optB88-vdW predicts that neutral H in an interstitial position (H_i) in NbCuAl [I4mm] (periodic cell with 27 atoms) has a density of states within about 0.4 eV of the Fermi level of 0.387 states/eV per atom. DFT-LDA predicts that Ge-site Al (Al_Ge) (site 2 of 4) in Sn3Ge4 [R-3m] (1 out of 24) has a density of states within about 0.4 eV of the Fermi level of 0.120 states/eV per atom. HSE06 hybrid DFT predicts that a neutral vacancy on the Y sublattice (V_Y) (next to 2 As, 1 P and 3 Te) in Y6As2PTe3 [P-1] (periodic cell with 36 atoms) has a density of states within about 0.4 eV of the Fermi level of 0.277 states/eV per atom. r2SCAN meta-GGA gives Ti2CrPt9 [P4/mmm] a density of states within about 0.4 eV of the Fermi level of 0.638 states/eV per atom, a spin polarisation near the Fermi level of 36.25 % and a largest spin moment on one atom of 3.488 μB. r²SCAN+rVV10+SOC gives Pb substituting for Ta (11-fold site) in Ta5Si3 [Fmmm] (1 in 20) a density of states within about 0.4 eV of the Fermi level of 0.367 states/eV per atom. AM05 predicts that Sb substituting for Si (site 1 of 4) in HfW2TiSi4 [Pm] (1 in 16) has a density of states within about 0.4 eV of the Fermi level of 0.425 states/eV per atom. MS0 gives a sheet of Ni3GaTe2 a density of states within about 0.4 eV of the Fermi level of 0.547 states/eV per atom. r2SCAN meta-GGA predicts that a neutral Ir-on-Zn antisite (14-fold site) in Ir4Zn3Si [I4/mmm] (32-atom cell) has a density of states within about 0.4 eV of the Fermi level of 0.304 states/eV per atom. r²SCAN+rVV10 predicts that RuCoAl2 [P4mm] has a density of states within about 0.4 eV of the Fermi level of 0.516 states/eV per atom. HSE06 hybrid DFT predicts that a neutral Au vacancy (site 2 of 3) in Sr2Au4AgSn3 [P-4m2] (30-atom cell) has a density of states within about 0.4 eV of the Fermi level of 0.342 states/eV per atom. HSE06+D3(BJ) gives La substituting for Ta in 1T-TaS2 [P-3m1] (1 in 9) a density of states within about 0.4 eV of the Fermi level of 0.323 states/eV per atom. rMS-RPBEl predicts that Y-site In (In_Y) in AlB2-type YB2 [P6/mmm] (1 out of 8) has a density of states within about 0.4 eV of the Fermi level of 0.295 states/eV per atom. r2SCAN meta-GGA predicts that a neutral Mo interstitial in NbMo2ReS8 [Pmm2] (24-atom cell) (remark: doubtful: the cells may differ in a second way, such as a distortion that only some of them made, so their differences needn't come from the stated change) has a density of states within about 0.4 eV of the Fermi level of 0.309 states/eV per atom. DFT-LDA gives a neutral vacancy on the S sublattice (V_S) (site 1 of 3) in Sn4S3Se2Te3 [P3m1] (periodic cell with 36 atoms) a density of states within about 0.4 eV of the Fermi level of 0.287 states/eV per atom. r2SCAN meta-GGA predicts that Hf3Ge2 [P4/mbm] has a density of states within about 0.4 eV of the Fermi level of 0.601 states/eV per atom. DFT (PBEsol) predicts that ZrTi4Ir [C2/m] has a density of states within about 0.4 eV of the Fermi level of 1.223 states/eV per atom. r²SCAN+SOC gives Ir3InB [R-3m] a density of states within about 0.4 eV of the Fermi level of 0.421 states/eV per atom. r2SCAN meta-GGA gives a neutral vacancy on the Mo sublattice (V_Mo) in TiMoAl4 [I-4m2] (periodic cell with 48 atoms) a density of states within about 0.4 eV of the Fermi level of 0.511 states/eV per atom. HSE06 hybrid DFT predicts that LaAg3Zn2 [P6_3/mmc] has a density of states within about 0.4 eV of the Fermi level of 0.422 states/eV per atom. DFT-LDA gives Zr substituting for Ta (site 2 of 2) in Ta4GaGeC2 [P-6m2] (1 in 16) a density of states within about 0.4 eV of the Fermi level of 0.414 states/eV per atom. HSE06 hybrid DFT gives a neutral vacancy on the Pt sublattice (V_Pt) (10-fold site) in YPt5As [P4/mmm] (periodic cell with 28 atoms) a density of states within about 0.4 eV of the Fermi level of 0.221 states/eV per atom. r²SCAN+SOC predicts that Rh-site Pt (Pt_Rh) in RhNi3Al4 [P4/mmm] (1 out of 4) has a density of states within about 0.4 eV of the Fermi level of 0.411 states/eV per atom. HSE12s gives Te-site I (I_Te) (next to 3 La, 1 Sc and 2 Y) in La3Y2ScTe6 [P-1] (1 out of 18) a density of states within about 0.4 eV of the Fermi level of 0.535 states/eV per atom. HISS gives Mn12Ge2SnSi [Fm-3] a density of states within about 0.4 eV of the Fermi level of 0.325 states/eV per atom, a spin polarisation near the Fermi level of -5.00 % and a largest spin moment on one atom of 4.112 μB. GFN1-xTB (tight binding) predicts that a neutral vacancy on the S sublattice (v_S) (site 2 of 4) in W2MoVS8 [Imm2] (periodic cell with 24 atoms) (remark: doubtful: it relaxed to a cell whose proportions differ from the given one's by over 8%) has a density of states within about 0.4 eV of the Fermi level of 0.572 states/eV per atom. BEEF-vdW predicts that Ir-site Au (Au_Ir) in IrRhNi2 [I-4m2] (1 out of 9) has a density of states within about 0.4 eV of the Fermi level of 1.552 states/eV per atom. r²SCAN+rVV10 predicts that Nb substituting for Sc in YScPt2 [Fm-3m] (1 in 8) has a density of states within about 0.4 eV of the Fermi level of 0.593 states/eV per atom. SOGGA11 predicts that Sr4Ni4Sn7Si [Cm] has a density of states within about 0.4 eV of the Fermi level of 0.484 states/eV per atom. HISS predicts that Pd-site Cu (Cu_Pd) in 1T-PdTe2 (1 out of 9) has a density of states within about 0.4 eV of the Fermi level of 0.361 states/eV per atom. r2SCAN meta-GGA predicts that a neutral vacancy on the As sublattice (V_As) (site 2 of 2) in La8As4PSe3 [R-3m] (periodic cell with 32 atoms) has a density of states within about 0.4 eV of the Fermi level of 0.428 states/eV per atom. DFT (PBEsol) predicts that Mg6Ir4ZnCdSi4 [Cm] has a density of states within about 0.4 eV of the Fermi level of 0.226 states/eV per atom and an energy of mixing from Mg3Ir2ZnSi2 and Mg3Ir2CdSi2 in the P3m1 structure of 2.999 meV/atom. r2SCAN meta-GGA gives Sc-site La (La_Sc) (site 1 of 5) in Sc12TiAl3 [P4/mmm] (1 out of 24) a density of states within about 0.4 eV of the Fermi level of 1.242 states/eV per atom.